Computed values

* Co5Ni4 [I4/mmm]: BEEF-vdW density of states within about 0.2 eV of the Fermi level 1.002 states/eV per atom, spin polarisation near the Fermi level -71.44 %, largest spin moment on one atom 1.660 μB
* Y4LuP5 [I4/m]: LDA density of states within about 0.2 eV of the Fermi level 0.116 states/eV per atom